With PBE0, we obtain for ZnHfF6 in Fm-3m a computed bandgap of 9.42 eV.
Calculations on stannite-type Cu₂CdSnS₄ with r²SCAN+rVV10 yield a bulk elastic modulus of 75 GPa.
Calculations on the (001) face of Cs₇Ag₄ in C2/m with DFT (PBEsol) yield a surface formation energy of 0.05 J m-2.
Calculations on Hf₂S in P6₃/mmc with r²SCAN with the coupling to phonons yield a r2SCAN Sommerfeld coefficient of 3.56 mJ/(mol K²).